Computed values

Q: What does GGA-PBEsol give for a neutral S self-interstitial (S$_{i}$) in AlGd$_3$MgS$_7$ in P6$_3$, hexagonal (simulation box of 24 atoms)?
A: The theoretical largest energy gap near the Fermi level is 0.972 eV and the theoretical ε(lowest unoccupied) − ε(highest occupied) is 0.972 eV.

Task: estimate the HSE result for Ag substituting for Mg in MgCu2SiS4 in Pmn21 (1 in 4).
Answer: theoretical largest energy gap near the Fermi level 2.996 eV and theoretical ε(lowest unoccupied) − ε(highest occupied) 0.000 eV
Experiment gives undoped MgCu2SiS4 (orthorhombic, Pmn21) a band gap of 3.2 eV.

Q: What does HISS give for a Si dopant on an O site (Si$_{O}$) (3-fold site) in ZnWO$_4$ (zinc tungstate) in P2/c, monoclinic (substitution level 1/16)?
A: The theoretical largest energy gap near the Fermi level is 2.481 eV and the theoretical ε(lowest unoccupied) − ε(highest occupied) is 2.481 eV.

Q: What does HSE12 give for a neutral Cu interstitial (Cu$_{i}$) in Co$_4$B$_6$O$_{13}$ in I-43m, cubic (simulation box of 46 atoms) (remark: not the ground state)?
A: The theoretical largest energy gap near the Fermi level is 2.903 eV, the theoretical ε(lowest unoccupied) − ε(highest occupied) is 2.903 eV, the total spin moment m$_s$ of the cell is 23 μ_B and the max. atomic spin moment m$_s$ is 2.645 μ_B.